Ru (ruthenium) (space group Fm3̄m), fully relaxed (111)[1̄1̄2] shear deformation
functional: DFT (r2SCAN)
remark: this method missed its lab check; in r2SCAN an instability sets in before the peak
ideal shear strength (first maximum of the true stress): 32.7 GPa
theoretical strength as a fraction of the shear modulus (τth/μ): 0.213

Ge (germanium) (space group Fd3̄m), periodically ordered alloy containing 1 Ga_Ge per 16 Ge lattice sites, F4̄3m Ge₁₅Ga cell, zero net charge, (111)[112̄] shear deformation with all other strains free to relax
functional: RPBE
remark: not checked against measurements; earlier instabilities weren't tested
ideal shear strength (first maximum of the true stress): 4.91 GPa
γ_eng at τ_peak: 26.2 %
Δτ_ideal/τ_ideal(pure host): -0.6 %